## gas-phase reaction Ru(acac)2 + H2O → Ru(OH)(acac) + Hacac, acac: acetylacetonato
PBE0-D3(BJ) results
remark: not checked against measurements; a ground state's spin is unsure; a structure keeps a stray imaginary mode
reaction enthalpy at 298 K: 156.6 kJ/mol
entropy of reaction, ΔS_rxn (T = 298 K, P = 1 bar): 77 J/(mol K)

## the aqueous cleavage of the Si-O bond of Si(CH3)2F-OSiH3 (a cluster model of a low-k organosilicate) by F⁻, 3 further explicit waters, etchant at 1 mol/L, associative path
PBE0-D3(BJ)/SMD//B3LYP-D4 results
remark: this method missed its lab check; the change with temperature is unreliable
common logarithm of the transition-state theory (TST) rate per bond per second in 1 molar etchant at 80 °C: 0.1

## polar orthorhombic (Pca2_1) HfO2, La on 6.25% of cation sites, Gd on 6.25% of cation sites, compensating O vacancies on 3.12% of O sites, cell and ions relaxed to zero stress, single Hf28La2Gd2O62 SQS cell
HSE06 results
remark: not checked against measurements; the polar phase is strongly distorted
average high-frequency dielectric constant ε∞: 4.33

## disilicon dinitride oxide in No. 36, substitutional B on the N site (B_N)
DD-RSH-CAM results
shortest B–O bond length, q = +4: 1.35 Å
off-centre displacement of the B atom at charge +4: 1.68 Å
shortest B–N bond length, q = +2: 1.45 Å
off-centre displacement of the B atom at charge +2: 0.50 Å
shortest B–Si bond length, q = 0: 1.89 Å
off-centre displacement of the B atom at charge 0: 0.16 Å